Simulation summary

[r2SCAN ΔSCF on r2SCAN+rVV10 geometries] bare a-InGaZnO4, surface Ga atom (bonded to 3 O, and to O of the adsorbate; 2.0 Å below the adsorbate-free surface's top heavy atom) beside intact adsorbed hexafluoroacetylacetone (enol), adsorbate coverage of 0.86 per nm² (remark: its lab check passed, but had no case like this; one small patch, and a learned potential made the glass; at best metastable, as a reacted form is lower; a bond of the surface opens): ΔBE(Ga 2p3/2) vs. the substrate peak = 0.67 eV, Ga 2p3/2 CLS in the initial-state approximation, relative to the substrate peak = 0.41 eV, final-state (screening) contribution to the Ga 2p3/2 binding energy shift from the substrate line = 0.26 eV